crystal & case & functional & remark & result \\
\hline
amorphous In-Ga oxide (In:Ga = 3:1) & Ga atom (bonded to 4 O; 3.96 Å from the defect) at interstitial H (charge +1; as a hydroxyl; nearest metals In at 2.4 Å, In at 2.6 Å, In at 2.6 Å, In at 2.8 Å and In at 2.9 Å) & LAK on r2SCAN geometries & such values missed their lab check; a learned potential made the glass & ⁷¹Ga C_Q -22.5 MHz \\
In-Ga-O in the amorphous phase (In:Ga at. ratio 1:5) & Ga atom (bonded to 4 O; 2.65 Å from the defect) at interstitial H (charge -1; as a hydroxyl; nearest metals Ga at 2.3 Å, Ga at 2.7 Å, Ga at 2.7 Å, Ga at 2.7 Å and In at 2.8 Å) & r²SCAN & such values missed their lab check; a learned potential made the glass; metals trap two of the electrons, and in HSE06 such forms are almost never as stable as charge +1; includes a lasting rearrangement of the glass; the sign means little, as η is near 1 & ⁷¹Ga C_Q -10.1 MHz; electric field gradient asymmetry parameter 1 \\
amorphous-phase Ga2O3 & Ga atom (neighbours O at 1.95, 2.00, 2.09, 2.32 and 2.34 Å; H at 1.55 Å; nearest metal Ga at 3.07 Å; 1.55 Å from the defect) at interstitial H (charge -1; as H on metal; nearest metals Ga at 1.6 Å, Ga at 2.8 Å, Ga at 2.9 Å, Ga at 3.0 Å and Ga at 3.2 Å) & r²SCAN & such values missed their lab check; a learned potential made the glass; usually not the lowest form at this charge & ⁷¹Ga C_Q -37.0 MHz; electric field gradient asymmetry parameter 0.49 \\
Ga-Zn-O in the amorphous phase (Ga:Zn at. ratio 1:1) & Ga atom (bonded to 4 O; 2.94 Å from the defect) at an O vacancy holding one H (charge -1; as H on metal; the missing O was bonded to 1 Ga and 2 Zn; nearest metals Zn at 1.5 Å, Zn at 2.1 Å, Ga at 2.7 Å, Ga at 2.9 Å and Ga at 3.4 Å) & HSE06 on r2SCAN geometries & such values missed their lab check; a learned potential made the glass; metals trap two of the electrons & ⁷¹Ga C_Q -11.3 MHz \\
amorphous multicomponent oxide with In, Ga and Zn cations in a mole ratio of 3:1:1 & Ga atom (neighbours O at 1.80, 1.80, 1.84 and 1.88 Å; nearest metal Ga at 2.92 Å; 2.58 Å from the defect) at interstitial H (charge +1; as a hydroxyl; nearest metals In at 2.5 Å, Ga at 2.6 Å, Zn at 2.6 Å, In at 2.6 Å and In at 2.7 Å) & LAK on r2SCAN geometries & such values missed their lab check; a learned potential made the glass & ⁷¹Ga C_Q -26.6 MHz; electric field gradient asymmetry parameter 0.65 \\
In-Ga-O in the amorphous phase (In:Ga at. ratio 1:1) & Ga atom (neighbours O at 1.87, 1.87, 1.95, 1.98 and 2.20 Å; nearest metal Ga at 2.89 Å; 2.14 Å from the defect) at an O vacancy (charge +2; the missing O was bonded to 2 In and 2 Ga; nearest metals Ga at 2.0 Å, Ga at 2.1 Å, In at 2.4 Å, In at 2.5 Å and Ga at 3.2 Å) & HSE06 on r2SCAN geometries & such values missed their lab check; a learned potential made the glass & ⁷¹Ga C_Q -25.4 MHz; electric field gradient asymmetry parameter 0.08 \\
Ga-Zn-O in the amorphous phase (Ga:Zn at. ratio 5:1) & Ga atom (bonded to 5 O at 1.89 to 2.18 Å), sample 5, generated by quenching, no defect introduced & r²SCAN & such values missed their lab check; a learned potential made the glass & ⁷¹Ga C_Q 12.7 MHz; electric field gradient asymmetry parameter 0.52 \\
a-InGaZnO4 obtained at a quenching rate of 270 K ps⁻¹ & Ga atom (bonded to 4 O; 3.55 Å from the defect) at an O vacancy with one H 2.1 Å away (charge -1; as H on metal; the missing O was bonded to 1 Ga and 3 Zn; the metals nearest to the vacant site are Ga at 1.7 Å, Zn at 1.8 Å, Zn at 2.0 Å, Zn at 2.6 Å and Zn at 2.7 Å) & LAK on r2SCAN geometries & such values missed their lab check; a learned potential made the glass; it may ionize in a larger cell; metals trap two of the electrons, and in HSE06 such forms are almost never as stable as charge +1; includes a lasting rearrangement of the glass; the sign means little, as η is near 1 & ⁷¹Ga C_Q -12.9 MHz \\
amorphous multicomponent oxide with In, Ga and Zn cations in a mole ratio of 4:1:1 & Ga atom (bonded to 4 O; 2.46 Å from the defect) at interstitial H (charge -1; as a hydroxyl; nearest metals In at 2.4 Å, Ga at 2.5 Å, In at 2.5 Å, In at 2.6 Å and Zn at 2.7 Å) & LAK on r2SCAN geometries & such values missed their lab check; a learned potential made the glass; it may ionize in a larger cell; metals trap two of the electrons, and in HSE06 such forms are almost never as stable as charge +1; includes a lasting rearrangement of the glass; the sign means little, as η is near 1 & ⁷¹Ga C_Q -4.5 MHz \\
Ga-Zn-O in the amorphous phase (Ga:Zn at. ratio 2:1) & Ga atom (bonded to 5 O; 3.94 Å from the defect) at an O vacancy holding two H (charge +2; as one H on metal and a hydroxyl; the missing O was bonded to 2 Ga and 2 Zn; nearest metals Ga at 1.7 Å, Ga at 2.3 Å, Zn at 2.4 Å, Zn at 2.5 Å and Ga at 3.5 Å) & HSE06 on r2SCAN geometries & such values missed their lab check; a learned potential made the glass & ⁷¹Ga C_Q -20.3 MHz \\
amorphous In-Ga-Zn oxide (In:Ga:Zn = 1:4:1) & Ga atom (bonded to 5 O; to 6 O without the defect; 1.99 Å from the defect) at an O vacancy (charge 0; the missing O was bonded to 1 In and 3 Ga; nearest metals Ga at 1.5 Å, Ga at 2.0 Å, Ga at 2.4 Å, In at 2.5 Å and Ga at 3.2 Å) & LAK on r2SCAN geometries & such values missed their lab check; a learned potential made the glass & ⁷¹Ga C_Q -14.5 MHz \\
amorphous multicomponent oxide with In, Ga and Zn cations in a mole ratio of 1:2:1 & Ga atom (bonded to 4 O at 1.78 to 1.87 Å), sample 5, generated by quenching, no defect introduced & HSE06 on r2SCAN geometries & such values missed their lab check; a learned potential made the glass & ⁷¹Ga C_Q 19.7 MHz \\
In-Ga-O in the amorphous phase (In:Ga at. ratio 1:2) & Ga atom (bonded to 4 O; 3.76 Å from the defect) at an O vacancy (charge +2; the missing O was bonded to 2 In and 1 Ga; nearest metals In at 2.1 Å, Ga at 2.2 Å, In at 2.5 Å, In at 2.9 Å and In at 3.1 Å) & LAK on r2SCAN geometries & such values missed their lab check; a learned potential made the glass; includes a lasting rearrangement of the glass & ⁷¹Ga C_Q -17.2 MHz \\
Ga-Zn-O in the amorphous phase (Ga:Zn at. ratio 1:2) & Ga atom (bonded to 4 O at 1.82 to 1.88 Å), sample 6, generated by quenching, no defect introduced & HSE06 on r2SCAN geometries & such values missed their lab check; a learned potential made the glass & ⁷¹Ga C_Q -7.6 MHz \\
amorphous multicomponent oxide with In, Ga and Zn cations in a mole ratio of 1:3:2 & Ga atom (bonded to 5 O; 3.58 Å from the defect) at an O vacancy holding one H (charge -1; as H on metal; the missing O was bonded to 2 Ga and 2 Zn; nearest metals Ga at 1.8 Å, Zn at 2.2 Å, Ga at 2.4 Å, Zn at 3.3 Å and Ga at 3.6 Å) & LAK on r2SCAN geometries & such values missed their lab check; a learned potential made the glass; metals trap two of the electrons, and in HSE06 such forms are almost never as stable as charge +1 & ⁷¹Ga C_Q -13.6 MHz \\
amorphous In-Ga oxide (In:Ga = 2:1) & Ga atom (bonded to 4 O; to 5 O without the defect; 2.46 Å from the defect) at an O vacancy holding one H (charge +1; as H on metal; the missing O was bonded to 1 In and 2 Ga; nearest metals Ga at 1.9 Å, Ga at 2.5 Å, In at 2.6 Å, In at 2.9 Å and Ga at 3.6 Å) & HSE06 on r2SCAN geometries & such values missed their lab check; a learned potential made the glass & ⁷¹Ga C_Q 14.1 MHz \\
amorphous multicomponent oxide with In, Ga and Zn cations in a mole ratio of 1:3:6 & Ga atom (bonded to 5 O; 3.74 Å from the defect) at an O vacancy holding two H (charge +2; as one H on metal and a hydroxyl; the missing O was bonded to 2 Ga and 1 Zn; nearest metals Ga at 1.8 Å, Ga at 1.9 Å, Zn at 2.6 Å, Zn at 3.2 Å and Ga at 3.4 Å) & HSE06 on r2SCAN geometries & such values missed their lab check; a learned potential made the glass & ⁷¹Ga C_Q -18.7 MHz \\
amorphous multicomponent oxide with In, Ga and Zn cations in a mole ratio of 2:1:2 & Ga atom (bonded to 4 O at 1.81 to 1.86 Å), sample 5, generated by quenching, no defect introduced & HSE06 on r2SCAN geometries & such values missed their lab check; a learned potential made the glass & ⁷¹Ga C_Q -11.7 MHz \\
amorphous multicomponent oxide with In, Ga and Zn cations in a mole ratio of 2:1:3 & Ga atom (bonded to 4 O; 3.20 Å from the defect) at an O vacancy holding one H (charge +1; as H on metal; the missing O was bonded to 1 In, 1 Ga and 1 Zn; nearest metals Zn at 1.9 Å, In at 2.2 Å, In at 3.0 Å, Zn at 3.1 Å and Zn at 3.1 Å) & HSE06 on r2SCAN geometries & such values missed their lab check; a learned potential made the glass; includes a lasting rearrangement of the glass & ⁷¹Ga C_Q 14.5 MHz \\
amorphous multicomponent oxide with In, Ga and Zn cations in a mole ratio of 2:3:1 & Ga atom (bonded to 4 O at 1.81 to 1.89 Å) (the 2nd highest in coupling of 3 such), sample 4, generated by quenching, no defect introduced & r²SCAN & such values missed their lab check; a learned potential made the glass & ⁷¹Ga C_Q -18.4 MHz; electric field gradient asymmetry parameter 0.75 \\
amorphous In-Ga-Zn oxide (In:Ga:Zn = 5:1:6) & Ga atom (bonded to 4 O; 3.25 Å from the defect) at an O vacancy with one H 2.7 Å away (charge -1; as H on metal; the missing O was bonded to 2 In and 2 Zn; the metals nearest to the vacant site are In at 1.7 Å, Zn at 1.9 Å, In at 2.0 Å, Zn at 2.7 Å and Ga at 3.6 Å) & r²SCAN & such values missed their lab check; a learned potential made the glass; it may ionize in a larger cell; metals trap two of the electrons, and in HSE06 such forms are almost never as stable as charge +1; the sign means little, as η is near 1 & ⁷¹Ga C_Q 20.6 MHz; electric field gradient asymmetry parameter 0.91 \\